- zinc-blende CdTe [F-43m], -0.5% uniaxial strain along [111]: r2SCAN+SOC strain-induced change in total energy 0.137 meV/atom, axial stress under uniaxial loading (tensile positive) -0.249 GPa
- SrF2 [Pnma], +2.4% shear strain between [001] and [010]: PET-OMat-S (machine-learned potential) strain-induced change in total energy 0.144 meV/atom, τ_shear 0.130 GPa
- Na₂LiClBr₂ [P3m1], -1% biaxial strain in the (0001) plane: PET-OMat-S (machine-learned potential) strain-induced change in total energy 0.667 meV/atom, average in-plane normal stress (+ tensile, − compressive) -0.447 GPa
- β-NaS [P63/mmc], +1.5% biaxial strain in the (11-20) plane: DFT-PBEsol strain-induced change in total energy 0.929 meV/atom, average in-plane normal stress (+ tensile, − compressive) 0.722 GPa
- In3Ga3N4Sb2 [Cm], +3% biaxial strain in the (100) plane: DFT-PBEsol (remark: doubtful) strain-induced change in total energy 11.82 meV/atom
- rhombohedral BaTiO3 [R3m], +1.6% biaxial strain in the (0001) plane, other dimensions held: PET-MAD-S 1.6 (machine-learned potential) strain-induced change in total energy 6.077 meV/atom, average in-plane normal stress (+ tensile, − compressive) 4.470 GPa
- Ba3AlAs3 [Cmce], +3% biaxial strain in the (001) plane: PET-OMAD-S+D3(BJ) (machine-learned potential) strain-induced change in total energy 14.45 meV/atom, average in-plane normal stress (+ tensile, − compressive) 2.361 GPa
- Cd₆S₅Se [P3m1], +1.6% biaxial strain in the (10-10) plane, other dimensions held: optB88-vdW strain-induced change in total energy 4.849 meV/atom, average in-plane normal stress (+ tensile, − compressive) 1.767 GPa